Relaxed structures from a DFT study of these cases:
- a Si dangling bond (backed by three N) with added SH near the interface of Si3N4 on the polar faces of GaN
- a Si dangling bond (backed by three N) near the interface of Si3N4 on the polar faces of GaN

They can include metastable forms and reference structures, such as a clean host or a free molecule. Learned potentials proposed many of the starting structures, and made any amorphous part.

A periodic cell (Ga75H21N146SSi50), relaxed in r2SCAN:
293
Lattice="11.4786 0 0 -0.4415 11.4701 0 -0.2932 -0.2245 23.9293" pbc="T T T"
H 7.245 10.306 0.024
N 10.168 1.233 0.453
N 0.04 6.63 0.549
N 9.196 4.404 0.7
N 1.692 0.431 0.844
N 7.001 1.966 0.801
N 3.85 2.712 0.848
N 6.131 4.979 0.781
N 2.173 8.857 0.833
N 10.543 9.635 0.783
N 4.311 11.091 0.784
N 0.771 3.563 0.853
N 3.065 5.776 0.872
N 8.309 7.353 0.927
N 5.27 8.078 0.897
N 7.423 10.404 1.012
Ga 8.745 2.499 1.26
Ga 10.139 7.839 1.348
Ga 9.238 10.973 1.319
Ga 0.41 1.677 1.369
Ga 5.7 3.169 1.419
Ga 10.961 4.876 1.429
Ga 4.757 6.263 1.424
Ga 1.791 7.03 1.37
Ga 0.846 10.182 1.388
Ga 6.536 0.274 1.452
Ga 3.378 0.899 1.459
Ga 2.592 4.086 1.472
Ga 7.851 5.559 1.465
Ga 3.923 9.339 1.494
Ga 7.004 8.614 1.559
N 0.36 1.741 3.342
N 8.8 2.505 3.275
N 10.972 4.834 3.347
N 10.109 7.848 3.31
N 9.224 10.938 3.298
N 6.537 0.198 3.404
N 3.477 0.948 3.408
N 5.659 3.26 3.376
N 2.575 4.003 3.413
N 7.879 5.551 3.384
N 4.819 6.319 3.391
N 1.696 7.091 3.354
N 3.913 9.365 3.412
N 0.818 10.123 3.361
N 7.006 8.614 3.463
Ga 1.685 0.45 3.99
Ga 10.095 1.237 3.995
Ga 7.017 1.996 3.965
Ga 3.905 2.734 4.032
Ga 0.807 3.51 4.002
Ga 9.214 4.269 3.986
Ga 6.106 5.031 4.024
Ga 3.027 5.808 3.987
Ga -0.049 6.605 4.019
Ga 8.355 7.336 4.018
Ga 2.125 8.863 4.022
Ga 10.534 9.647 3.976
Ga 7.46 10.428 4.008
Ga 5.233 8.085 4.06
Ga 4.348 11.158 4.057
N 7.009 1.989 5.934
N 9.216 4.276 5.935
N 3.023 5.807 5.949
N 10.529 9.649 5.935
N 1.688 0.458 5.961
N 10.093 1.225 5.957
N 3.904 2.744 5.98
N 0.809 3.512 5.955
N 6.116 5.034 5.964
N -0.066 6.585 5.963
N 8.344 7.346 5.958
N 5.228 8.098 5.992
N 2.131 8.878 5.969
N 7.455 10.416 5.959
N 4.345 11.161 5.999
Ga 6.561 0.21 6.6
Ga 3.446 0.966 6.621
Ga 0.38 1.732 6.624
Ga 8.764 2.495 6.589
Ga 5.675 3.245 6.594
Ga 2.577 4.025 6.599
Ga 10.98 4.791 6.591
Ga 7.886 5.555 6.565
Ga 4.785 6.302 6.6
Ga 1.712 7.088 6.592
Ga 10.103 7.88 6.602
Ga 7.005 8.627 6.577
Ga 3.895 9.373 6.612
Ga 0.809 10.153 6.62
Ga 9.216 10.913 6.611
N 8.758 2.501 8.54
N 5.667 3.24 8.544
N 10.989 4.794 8.541
N 7.88 5.568 8.501
N 4.788 6.292 8.546
N 1.715 7.092 8.532
N 6.997 8.63 8.52
N 3.89 9.36 8.55
N 6.547 0.198 8.561
N 3.443 0.969 8.574
N 0.386 1.728 8.594
N 2.575 4.021 8.556
N 10.107 7.908 8.55
N 0.814 10.152 8.59
N 9.213 10.912 8.57
Ga 9.203 4.304 9.132
Ga -0.056 6.604 9.136
Ga 8.334 7.356 9.122
Ga 5.233 8.087 9.137
Ga 10.084 1.23 9.197
Ga 6.993 1.982 9.19
Ga 3.896 2.753 9.211
Ga 0.828 3.515 9.235
Ga 6.129 5.021 9.157
Ga 3.01 5.804 9.192
Ga 2.131 8.862 9.22
Ga 7.443 10.4 9.188
Ga 4.317 11.145 9.173
Ga 1.705 0.445 9.282
Ga 10.543 9.683 9.285
N 8.343 7.378 11.036
N 10.058 1.246 11.136
N 9.195 4.344 11.056
N 6.141 4.99 11.108
N 3 5.804 11.135
N -0.061 6.638 11.054
N 5.243 8.055 11.072
N 4.274 11.1 11.108
N 6.99 1.965 11.158
N 3.893 2.759 11.164
N 0.817 3.525 11.227
N 2.139 8.837 11.175
N 7.427 10.398 11.156
N 1.715 0.431 11.263
N 10.549 9.746 11.316
Ga 6.473 0.159 11.714
Ga 8.771 2.569 11.703
Ga 10.96 4.871 11.65
Ga 7.869 5.627 11.725
Ga 4.792 6.258 11.69
Ga 10.09 7.899 11.731
Ga 6.998 8.591 11.701
Ga 3.925 9.289 11.742
Ga 5.663 3.223 11.771
Ga 1.673 7.053 11.813
Ga 3.487 0.969 11.858
Ga 0.346 1.712 11.85
Ga 2.589 4.05 11.899
Ga 9.123 11.004 11.87
Ga 0.922 10.108 12.007
H 3.767 1.125 13.44
H 0.206 1.509 13.386
N 6.095 -0.006 13.543
N 8.951 2.953 13.555
N 10.805 5.201 13.582
N 8.088 5.775 13.643
N 4.992 6.113 13.587
N 9.998 7.819 13.627
N 6.982 8.279 13.589
N 1.401 7.128 13.735
N 4.043 8.694 13.726
N 2.915 4.265 13.769
N 9.019 -0.002 13.935
N 5.555 3.145 13.858
H -0.009 4.532 14.005
N 1.549 9.816 13.957
H 6.522 3.404 14.092
Si 9.167 4.574 14.081
H 4.251 9.629 14.113
Si 8.403 7.423 14.156
Si 5.479 7.625 14.174
Si 4.509 4.657 14.315
Si -0.217 6.838 14.266
H 0.436 2.633 14.455
Si 2.373 8.342 14.473
H 9.311 10.965 14.485
Si 5.579 1.327 14.566
Si 6.952 11.181 14.617
Si 8.828 1.718 14.717
N 0.545 3.376 15.149
N 7.24 1.383 15.269
Si 2.161 3.894 15.251
Si 0.872 10.586 15.254
N 1.499 0.79 15.51
N 9.258 4.337 15.745
N 10.65 10.63 15.689
N 3.338 2.715 15.834
N 4.64 0.443 15.892
N 10.083 1.827 15.927
N 5.656 7.705 15.876
N 8.483 7.887 15.858
N 6.593 10.184 15.93
N 4.58 4.827 16.035
N -0.394 6.795 16.017
Si 10.63 3.442 16.193
N 2.783 8.043 16.166
Si -0.119 0.79 16.29
Si 3.002 1.155 16.278
H 9.126 5.141 16.34
N 1.907 5.252 16.369
Si 7.036 8.591 16.434
Si 9.806 7.583 16.914
Si 4.348 7.945 16.882
N 1.276 10.02 16.898
Si 5.267 10.867 16.915
Si 4.493 3.336 16.963
H 6.388 2.068 17.067
Si 3.377 5.395 17.188
S 6.875 5.451 17.243
Si 0.481 5.753 17.159
Si -0.373 10.187 17.307
N 4.235 9.583 17.529
N -0.381 4.188 17.638
Si 2.501 9.174 17.61
N 5.636 2.334 17.709
H 5.748 5.92 17.776
N 2.582 1.338 17.93
N -0.14 0.301 18.014
N 10.302 8.908 17.961
N 9.493 6.418 18.128
N 4.045 6.688 18.092
N 7.084 8.771 18.146
N 6.85 0.124 18.174
N 3.465 4.005 18.19
H 2.022 0.605 18.34
N 0.667 6.764 18.583
H 8.777 2.167 18.717
Si 2.679 2.715 18.939
Si 8.061 5.916 18.86
Si 7.373 10.365 18.88
Si 5.896 1.277 19.147
N 9.698 2.194 19.148
Si 10.163 3.863 19.126
N 2.129 8.856 19.349
Si 10.381 0.664 19.436
Si 10.65 6.524 19.406
N 8.984 10.663 19.521
N 8.52 4.428 19.558
Si 6.524 8.12 19.705
Si 10.12 9.29 19.662
Si 4.294 6.271 19.847
N 4.987 -0.081 19.96
N 1.334 3.017 20
Si 1.646 7.269 19.951
N 3.861 2.285 20.092
N -0.436 4.994 20.096
N 5.445 4.908 20.191
N 7.519 6.853 20.224
N 2.604 5.861 20.307
N 9.929 7.764 20.344
N 4.916 7.914 20.266
N 6.653 9.746 20.319
N 6.428 2.475 20.36
N 2.16 0.317 20.522
Si 7.17 4.014 20.493
N -0.011 9.885 20.608
Si 1.734 10.062 20.598
Si 1.199 4.653 20.655
Si 3.795 0.736 20.8
Si 4.92 3.369 20.753
Si 4.797 9.73 20.807
Si 1.146 1.586 21.08
H -0.372 10.693 21.134
N 11.008 0.919 21.159
Si 8.712 7.357 21.475
H 0.194 8.227 21.533
N 0.733 7.361 21.57
N 3.152 9.863 21.69
Si 7.273 10.083 21.919
N 8.38 0.273 22.161
N 7.364 4.288 22.223
N 8.207 8.726 22.321
N 4.524 3.626 22.414
N 0.816 4.825 22.358
N 9.566 6.012 22.366
N 5.544 10.139 22.41
H 7.582 0.804 22.533
N 4.095 0.935 22.477
Si 9.819 1.251 22.513
N 10.138 3.031 22.53
N 1.69 2.29 22.56
H 5.497 6.116 22.583
Si -0.141 6.228 22.657
Si 8.983 4.39 22.855
Si 5.784 4.717 22.962
Si 4.064 10.82 22.964
Si 3.443 2.397 23.058
Si 0.398 3.347 23.061
H 1.939 8.63 23.74
H 10.181 9.395 23.691
H 7.959 7.284 23.846
H 5.013 7.905 23.806

A periodic cell (Ga75H21N146SSi50, charge +2), relaxed in r2SCAN:
293
Lattice="11.4786 0 0 -0.4415 11.4701 0 -0.2932 -0.2245 23.9293" pbc="T T T"
H 7.321 10.255 0.033
N 10.172 1.225 0.456
N 0.074 6.617 0.552
N 9.188 4.399 0.693
N 1.701 0.421 0.834
N 7.005 1.955 0.781
N 0.778 3.572 0.826
N 6.155 4.969 0.762
N 3.073 5.768 0.838
N 2.184 8.85 0.849
N 10.563 9.63 0.803
N 4.322 11.06 0.796
N 3.843 2.696 0.854
N 5.286 8.067 0.902
N 8.316 7.34 0.97
N 7.44 10.393 1.022
Ga 8.742 2.485 1.278
Ga 9.25 10.967 1.347
Ga 0.426 1.673 1.366
Ga 5.701 3.156 1.414
Ga 10.965 4.86 1.436
Ga 4.764 6.251 1.419
Ga 1.818 7.023 1.394
Ga 10.155 7.835 1.373
Ga 0.866 10.181 1.419
Ga 6.548 0.262 1.452
Ga 3.385 0.884 1.472
Ga 2.602 4.084 1.474
Ga 7.852 5.544 1.496
Ga 3.935 9.318 1.52
Ga 7.007 8.612 1.592
N 0.37 1.745 3.335
N 8.805 2.505 3.276
N 10.978 4.833 3.345
N 10.121 7.848 3.319
N 9.235 10.94 3.311
N 6.545 0.198 3.401
N 3.484 0.945 3.413
N 5.665 3.259 3.367
N 2.581 4.007 3.408
N 7.884 5.546 3.402
N 4.824 6.315 3.383
N 1.708 7.09 3.361
N 3.922 9.361 3.429
N 0.83 10.126 3.378
N 7.012 8.615 3.484
Ga 1.694 0.456 4.005
Ga 10.107 1.242 4
Ga 7.019 1.997 3.97
Ga 3.91 2.735 4.032
Ga 0.817 3.511 4.006
Ga 9.223 4.267 3.997
Ga 6.106 5.027 4.031
Ga 3.037 5.807 3.999
Ga -0.037 6.603 4.027
Ga 8.363 7.336 4.03
Ga 2.134 8.864 4.039
Ga 10.545 9.651 3.991
Ga 7.466 10.433 4.019
Ga 5.238 8.079 4.072
Ga 4.356 11.158 4.066
N 7.012 1.999 5.935
N 9.225 4.285 5.94
N 10.538 9.66 5.942
N 1.694 0.47 5.97
N 10.104 1.236 5.957
N 3.906 2.754 5.98
N 0.819 3.521 5.957
N 6.118 5.042 5.968
N 3.029 5.815 5.954
N -0.055 6.593 5.968
N 8.352 7.356 5.963
N 5.231 8.103 6
N 2.136 8.886 5.981
N 7.461 10.427 5.964
N 4.347 11.171 6.006
Ga 6.564 0.219 6.599
Ga 3.451 0.98 6.628
Ga 0.388 1.745 6.631
Ga 8.772 2.502 6.583
Ga 5.675 3.254 6.595
Ga 2.585 4.036 6.605
Ga 10.991 4.799 6.593
Ga 7.89 5.564 6.56
Ga 4.787 6.311 6.608
Ga 1.723 7.097 6.603
Ga 10.112 7.891 6.599
Ga 7.008 8.637 6.575
Ga 3.9 9.382 6.618
Ga 0.818 10.165 6.628
Ga 9.224 10.925 6.61
N 8.766 2.514 8.532
N 5.661 3.256 8.549
N 11.003 4.81 8.545
N 7.883 5.586 8.495
N 1.729 7.109 8.545
N 10.114 7.928 8.545
N 6.992 8.648 8.516
N 6.546 0.212 8.558
N 3.444 0.993 8.588
N 0.397 1.751 8.606
N 2.582 4.045 8.565
N 4.785 6.309 8.554
N 3.893 9.378 8.557
N 0.825 10.175 8.599
N 9.218 10.933 8.569
Ga 9.212 4.32 9.105
Ga 6.129 5.041 9.139
Ga -0.047 6.627 9.122
Ga 8.336 7.381 9.099
Ga 5.232 8.102 9.138
Ga 10.094 1.25 9.191
Ga 6.997 1.998 9.162
Ga 3.888 2.777 9.223
Ga 0.845 3.536 9.245
Ga 3.017 5.82 9.216
Ga 2.136 8.883 9.226
Ga 7.446 10.417 9.172
Ga 4.315 11.163 9.167
Ga 1.708 0.467 9.295
Ga 10.551 9.705 9.27
N 9.207 4.365 11.03
N -0.053 6.674 11.04
N 8.338 7.419 11.013
N 10.073 1.273 11.136
N 6.995 1.986 11.127
N 6.141 5.014 11.091
N 5.232 8.069 11.082
N 7.427 10.421 11.143
N 4.264 11.122 11.108
N 3.872 2.8 11.198
N 3.01 5.83 11.179
N 2.142 8.865 11.19
N 1.716 0.464 11.296
N 0.843 3.563 11.252
N 10.559 9.778 11.303
Ga 10.972 4.903 11.602
Ga 6.474 0.185 11.67
Ga 8.771 2.589 11.661
Ga 5.669 3.242 11.713
Ga 7.877 5.655 11.655
Ga 4.81 6.271 11.712
Ga 10.09 7.935 11.687
Ga 6.983 8.619 11.681
Ga 3.926 9.309 11.749
Ga 1.672 7.087 11.813
Ga 9.129 11.024 11.835
Ga 3.493 0.996 11.856
Ga 0.35 1.754 11.871
Ga 2.594 4.103 11.981
Ga 0.924 10.136 12.011
H 0.209 1.634 13.417
N 6.076 0.027 13.495
H 3.837 1.193 13.471
N 8.929 2.983 13.52
N 10.822 5.237 13.535
N 8.123 5.817 13.555
N 5.061 6.077 13.629
N 9.989 7.875 13.586
N 6.946 8.299 13.575
N 1.386 7.151 13.745
N 5.553 3.127 13.781
N 4.043 8.666 13.771
N 8.999 0.024 13.921
N 2.933 4.383 13.941
H 6.534 3.354 13.986
H 0.024 4.596 13.959
Si 9.19 4.608 13.977
N 1.579 9.846 13.982
Si 8.39 7.461 14.075
H 4.26 9.604 14.142
Si -0.244 6.884 14.218
Si 5.482 7.609 14.196
Si 4.594 4.606 14.332
Si 5.529 1.346 14.492
H 0.564 2.795 14.485
Si 2.361 8.35 14.496
H 9.295 10.993 14.467
Si 6.917 11.238 14.567
Si 8.818 1.734 14.663
N 7.219 1.434 15.226
N 0.584 3.506 15.226
Si 0.914 10.654 15.264
N 1.534 0.875 15.514
Si 2.163 4.091 15.452
N 9.277 4.432 15.66
N 10.678 10.705 15.66
N 8.425 7.944 15.769
N 6.456 10.219 15.824
N 4.609 0.532 15.879
N 10.079 1.879 15.875
N 5.684 7.619 15.942
N 3.334 2.917 15.983
N 11.005 6.825 15.969
Si 10.603 3.483 16.14
N 5.127 4.675 16.098
H 9.359 5.315 16.141
S 6.766 4.997 16.212
N 2.739 8.003 16.196
Si -0.107 0.857 16.267
Si 3.022 1.289 16.283
Si 7.005 8.693 16.345
H 7.217 3.738 16.387
N 1.862 5.293 16.763
Si 9.723 7.657 16.834
Si 4.3 7.799 16.902
N 1.258 10.042 16.907
Si 5.196 10.876 16.875
H 6.244 2.031 17.088
Si 4.473 3.44 17.139
Si 0.289 5.813 17.183
Si -0.401 10.235 17.284
N 4.225 9.531 17.505
N 10.928 4.22 17.621
Si 2.483 9.158 17.583
N 5.593 2.374 17.797
N 2.617 1.29 17.949
N 9.172 6.437 17.929
N 10.187 8.974 17.896
N -0.154 0.359 17.996
N 7.204 9.028 18.012
N 6.804 0.193 18.128
H 2.036 0.521 18.248
Si 2.801 5.421 18.222
Si 7.703 5.689 18.22
N 4.061 6.582 18.168
N 3.45 3.906 18.398
N 0.19 6.861 18.581
H 8.646 1.993 18.696
Si 7.413 10.534 18.829
Si 2.59 2.591 19.037
Si 9.881 3.819 18.974
N 9.543 2.156 19.147
N 8.164 4.345 19.14
N 6.694 6.686 19.069
Si 5.86 1.251 19.169
Si 10.203 6.44 19.334
N 2.033 8.759 19.308
Si 10.392 0.708 19.443
Si 6.541 8.326 19.419
N 8.994 10.741 19.507
Si 5.079 6.401 19.598
Si 9.991 9.295 19.593
N 2.035 5.642 19.807
N 4.943 -0.095 19.946
N 1.12 2.9 19.935
Si 1.328 7.231 19.854
N 10.605 4.921 20.068
N 5.448 4.797 20.204
N 9.483 7.745 20.236
N 5.038 8.05 20.243
N 3.688 2.234 20.271
N 6.739 9.836 20.263
N 6.338 2.406 20.408
Si 7.066 3.966 20.409
N 2.081 0.23 20.527
Si 0.807 4.535 20.486
N -0.114 9.768 20.586
Si 1.675 9.977 20.571
Si 4.834 3.299 20.806
Si 4.785 9.737 20.792
Si 3.723 0.633 20.853
Si 1.09 1.52 21.102
H -0.467 10.582 21.116
N 10.961 0.875 21.184
N 0.595 7.325 21.515
H 0.16 8.25 21.56
N 3.131 9.852 21.652
Si 8.915 7.514 21.802
Si 7.22 10.171 21.897
N 7.398 4.316 22.122
N 8.335 0.314 22.183
N 0.708 4.786 22.222
N 8.142 8.801 22.418
N 5.527 10.146 22.374
N 4.047 0.882 22.513
Si 9.793 1.244 22.539
N 1.668 2.272 22.542
N 10.118 3.02 22.525
N 4.524 3.605 22.455
H 5.505 6.092 22.546
N 9.569 6.064 22.455
H 7.558 0.831 22.619
Si -0.116 6.205 22.692
Si 8.97 4.36 22.863
Si 0.384 3.33 23.042
Si 5.795 4.699 22.951
Si 4.045 10.786 22.986
Si 3.42 2.369 23.068
H 10.251 9.437 23.713
H 5.029 7.905 23.812
H 1.957 8.636 23.758
H 7.898 7.225 23.897

A periodic cell (Ga75H21N146SSi50, charge +2), relaxed in r2SCAN:
293
Lattice="11.4786 0 0 -0.4415 11.4701 0 -0.2932 -0.2245 23.9293" pbc="T T T"
H 7.235 10.326 0.039
N 10.194 1.189 0.467
N 0.024 6.593 0.582
N 9.232 4.363 0.74
N 1.705 0.399 0.828
N 7 1.943 0.82
N 6.176 4.97 0.812
N 2.174 8.823 0.838
N 10.547 9.604 0.798
N 4.322 11.049 0.806
N 3.853 2.667 0.89
N 0.794 3.54 0.851
N 3.076 5.742 0.856
N 5.276 8.047 0.895
N 8.32 7.325 0.953
N 7.427 10.381 1.026
Ga 8.744 2.458 1.285
Ga 9.242 10.939 1.345
Ga 0.431 1.646 1.382
Ga 4.764 6.238 1.435
Ga 1.801 6.995 1.38
Ga 10.137 7.82 1.391
Ga 0.85 10.155 1.398
Ga 6.549 0.255 1.483
Ga 3.378 0.855 1.494
Ga 5.711 3.145 1.45
Ga 2.606 4.061 1.497
Ga 10.984 4.833 1.471
Ga 7.887 5.538 1.508
Ga 3.924 9.295 1.511
Ga 7.007 8.589 1.568
N 0.359 1.717 3.344
N 8.797 2.48 3.286
N 10.105 7.827 3.335
N 9.218 10.915 3.31
N 6.53 0.175 3.421
N 3.471 0.92 3.426
N 5.655 3.24 3.393
N 2.572 3.982 3.425
N 10.974 4.806 3.371
N 7.882 5.528 3.411
N 4.813 6.296 3.393
N 1.692 7.065 3.353
N 3.906 9.339 3.419
N 0.811 10.102 3.363
N 6.999 8.592 3.469
Ga 1.677 0.424 4.005
Ga 10.091 1.213 4.003
Ga 7.011 1.974 3.982
Ga 3.9 2.711 4.043
Ga 0.806 3.483 4.017
Ga 9.212 4.241 4.005
Ga 6.1 5.011 4.035
Ga 3.022 5.788 3.998
Ga -0.052 6.583 4.031
Ga 8.346 7.319 4.036
Ga 2.117 8.84 4.025
Ga 10.529 9.629 3.99
Ga 7.452 10.405 4.021
Ga 5.227 8.063 4.068
Ga 4.342 11.13 4.07
N 6.992 1.971 5.943
N 9.196 4.258 5.946
N 10.51 9.636 5.941
N 1.669 0.442 5.964
N 10.075 1.207 5.958
N 3.885 2.727 5.986
N 0.79 3.494 5.962
N 6.096 5.018 5.969
N 3.002 5.793 5.952
N -0.085 6.571 5.968
N 8.323 7.332 5.969
N 5.209 8.083 5.997
N 2.112 8.863 5.968
N 7.437 10.4 5.967
N 4.327 11.143 6.006
Ga 6.541 0.193 6.602
Ga 3.428 0.948 6.618
Ga 0.359 1.715 6.621
Ga 8.747 2.475 6.59
Ga 5.656 3.228 6.593
Ga 2.557 4.01 6.596
Ga 10.959 4.777 6.588
Ga 7.865 5.539 6.563
Ga 4.765 6.287 6.593
Ga 1.691 7.076 6.588
Ga 10.083 7.868 6.599
Ga 6.984 8.614 6.581
Ga 3.874 9.358 6.614
Ga 0.789 10.138 6.618
Ga 9.197 10.899 6.614
N 8.731 2.487 8.54
N 5.636 3.226 8.543
N 10.95 4.79 8.536
N 7.844 5.559 8.498
N 4.753 6.281 8.536
N 1.677 7.09 8.526
N 10.072 7.903 8.546
N 6.962 8.624 8.525
N 6.515 0.187 8.562
N 3.413 0.956 8.569
N 0.352 1.719 8.585
N 2.538 4.014 8.55
N 3.857 9.353 8.554
N 0.782 10.146 8.584
N 9.18 10.905 8.575
Ga 9.165 4.292 9.114
Ga 6.09 5.012 9.133
Ga -0.093 6.6 9.118
Ga 8.3 7.348 9.104
Ga 5.197 8.073 9.121
Ga 10.056 1.222 9.193
Ga 6.966 1.968 9.175
Ga 3.858 2.74 9.187
Ga 0.783 3.507 9.206
Ga 2.972 5.802 9.165
Ga 2.093 8.859 9.205
Ga 7.409 10.395 9.183
Ga 4.287 11.14 9.172
Ga 1.671 0.442 9.264
Ga 10.514 9.676 9.267
N 9.138 4.336 11.043
N -0.117 6.643 11.04
N 8.297 7.372 11.021
N 10.025 1.243 11.14
N 6.961 1.956 11.148
N 3.837 2.756 11.141
N 6.084 4.982 11.09
N 2.942 5.816 11.109
N 5.193 8.034 11.062
N 4.238 11.102 11.116
N 1.667 0.444 11.237
N 0.744 3.528 11.196
N 2.086 8.846 11.168
N 7.385 10.399 11.162
N 10.515 9.744 11.306
Ga 10.897 4.878 11.611
Ga 6.431 0.161 11.718
Ga 8.736 2.561 11.691
Ga 5.617 3.202 11.696
Ga 7.813 5.618 11.679
Ga 4.732 6.237 11.662
Ga 10.038 7.908 11.705
Ga 6.948 8.588 11.657
Ga 3.878 9.286 11.694
Ga 0.311 1.718 11.838
Ga 2.51 4.049 11.809
Ga 1.613 7.062 11.779
Ga 9.095 10.994 11.84
Ga 3.432 0.969 11.865
Ga 0.88 10.139 11.977
H 3.609 1.116 13.432
H 0.218 1.557 13.394
N 10.711 5.248 13.55
N 6.902 8.261 13.544
N 6.094 0.072 13.574
N 8.957 2.95 13.555
N 7.995 5.755 13.612
N 4.92 6.05 13.602
N 9.9 7.847 13.613
N 2.77 4.298 13.678
N 1.3 7.199 13.711
N 3.993 8.675 13.684
N 5.508 3.123 13.805
N 9.031 0.001 13.946
H 6.441 3.504 14.017
H -0.095 4.586 13.954
Si 9.098 4.581 14.047
N 1.564 9.934 13.951
Si 8.31 7.404 14.098
Si 5.414 7.588 14.102
H 4.235 9.61 14.051
Si 4.388 4.558 14.203
Si -0.312 6.875 14.233
H 0.336 2.76 14.393
Si 2.295 8.415 14.4
H 9.354 10.984 14.47
Si 5.696 1.427 14.601
Si 6.961 11.204 14.614
Si 8.88 1.706 14.706
N 0.43 3.488 15.113
Si 2.004 4.071 15.18
N 7.309 1.412 15.311
Si 1.003 10.787 15.261
N 1.664 0.993 15.624
N 10.762 10.817 15.613
N 9.124 4.378 15.749
N 5.613 7.649 15.812
N 8.364 7.812 15.82
N 3.296 3.166 15.892
N 4.272 4.325 15.946
N 6.541 10.178 15.896
N 4.744 0.724 15.984
N 10.091 1.875 15.964
N 10.977 6.766 15.999
N 2.697 8.101 16.076
Si 10.54 3.508 16.174
Si -0.025 0.926 16.327
H 9.134 5.244 16.274
Si 3.186 1.525 16.354
Si 6.956 8.578 16.389
N 1.856 5.294 16.476
Si 4.274 7.964 16.721
H 7.416 4.434 16.767
Si 9.682 7.554 16.874
N 1.254 10.102 16.922
Si 5.276 10.918 16.903
H 6.221 2.145 17.214
Si 3.376 5.218 17.21
Si 0.399 5.809 17.167
Si -0.417 10.231 17.213
S 6.498 5.296 17.343
N 4.196 9.61 17.41
Si 2.483 9.202 17.479
N 11.026 4.227 17.622
N 10.198 8.936 17.815
N 3.999 6.709 17.915
N -0.123 0.318 18.008
N 2.709 1.502 17.984
N 5.871 2.338 18.144
N 9.235 6.381 18.084
N 7.046 8.685 18.119
N 6.912 0.002 18.173
H 2.037 0.783 18.222
H 8.96 2.064 18.482
N 3.647 4.135 18.478
Si 5.341 3.876 18.578
N 0.383 6.865 18.574
Si 7.905 5.785 18.947
Si 7.428 10.254 18.87
Si 2.827 2.773 19.081
Si 10.169 3.802 19.105
N 9.714 2.134 19.168
Si 6.12 1.056 19.303
N 2.271 8.636 19.331
Si 10.412 6.446 19.356
Si 10.426 0.62 19.453
N 8.497 4.289 19.495
Si 3.571 7.145 19.527
Si 10.1 9.234 19.54
N 9.023 10.617 19.489
Si 6.48 8.078 19.683
N 5.011 -0.167 19.962
N 1.396 3.057 20.021
Si 1.226 7.327 20.023
N 5.828 4.3 20.143
N 10.974 4.973 20.077
N 3.944 2.241 20.247
N 2.363 6.056 20.215
N 4.833 8.079 20.162
N 7.384 6.761 20.262
N 9.795 7.745 20.279
N 6.722 9.679 20.336
N 0.075 9.796 20.368
N 2.185 0.28 20.5
Si 7.386 3.609 20.603
Si 1.144 4.684 20.642
Si 1.804 10.025 20.573
N 6.681 1.988 20.695
Si 3.814 0.65 20.824
Si 4.849 9.761 20.828
H -0.297 10.582 20.942
Si 1.186 1.571 21.079
Si 5.179 2.97 21.056
N 11.068 0.855 21.155
Si 8.65 7.297 21.499
N 0.542 7.435 21.678
H -0.037 8.266 21.705
N 3.173 9.85 21.677
Si 7.318 10.024 21.958
H 7.658 0.806 22.057
N 8.467 0.173 22.158
N 7.452 4.1 22.278
N 0.789 4.837 22.343
N 9.527 5.958 22.372
N 8.194 8.643 22.376
N 5.57 10.111 22.414
N 4.121 0.886 22.494
N 10.185 2.973 22.529
N 4.652 3.524 22.548
H 5.632 5.998 22.471
Si 9.866 1.177 22.561
N 1.731 2.28 22.558
Si -0.209 6.202 22.73
Si 9.032 4.311 22.918
Si 5.89 4.649 23.016
Si 4.094 10.783 23.009
Si 3.456 2.343 23.115
Si 0.433 3.332 23.066
H 1.936 8.598 23.746
H 10.172 9.357 23.709
H 5.017 7.872 23.805
H 7.976 7.257 23.872
